vdW-DF2 gives a neutral Ti vacancy (next to 6 Co and 2 Ti) in Ti4Co3 (R-3) (28-atom cell) a density of states within about 0.4 eV of the Fermi level of 1.196 states/eV per atom, a net spin moment of the cell of 0.003 μB and a largest spin moment on one atom of 0.001 μB.
DFT (PBEsol) gives Ga2In4SbP5 (#5) a hole mass (harmonic mean over directions) of 0.089 m_e and an energy of mixing from In2GaP3 and In2GaSb3 in the P-4m2 structure of 28.34 meV/atom.
HSE03 gives a neutral Sr-site vacancy (V(Sr)) in Ru3Sr2O8 (#12) (26-atom supercell) a net spin moment of the cell of 10 μB and a largest spin moment on one atom of 1.481 μB.
hybrid DFT (HSE06) predicts that the (010) surface of Ag2AsSe3 (Imm2) (18.0 Å film) has a density of states within about 0.2 eV of the Fermi level of 0.160 states/eV per atom.
SevenNet-0 (machine-learned potential) predicts that Pt6Fe (#71) (remark: doubtful: it relaxed to a cell whose proportions differ from the given one's by over 8%) has a volume of 15.0 Å³ per atom.
hybrid DFT (HSE06) predicts that a neutral Ga vacancy (site 1 of 3) in Y2Ir3PdGa4 (P-4m2) (30-atom cell) has a density of states within about 0.4 eV of the Fermi level of 0.384 states/eV per atom.
DFT (r2SCAN) predicts that Sc26CdN27 (Fm-3m) has a lattice constant a of 13.52 Å.
HISS predicts that a neutral S-on-Br antisite in a sheet of ZrSHBr (48-atom cell) has a net spin moment of the cell of 1 μB and a largest spin moment on one atom of 0.061 μB.
MS0 gives La substituting for Ta in alpha-Ta2C (P-3m1) (1 in 18) a density of states within about 0.4 eV of the Fermi level of 0.407 states/eV per atom.
DFT (PBEsol) gives S replacing F (S(F)) in CuSrF4 (#140) (1-in-16 replacement) a net spin moment of the cell of 3 μB and a largest spin moment on one atom of 0.756 μB.
DFT (PBEsol) gives W replacing Mo (W(Mo)) in MoTa7 (#123) (1-in-4 replacement) a density of states within about 0.4 eV of the Fermi level of 1.178 states/eV per atom.
DFT (r2SCAN) gives a neutral Al-site vacancy (V(Al)) (13-fold site) in Al5Co2Ti (#139) (32-atom supercell) a density of states within about 0.4 eV of the Fermi level of 0.524 states/eV per atom.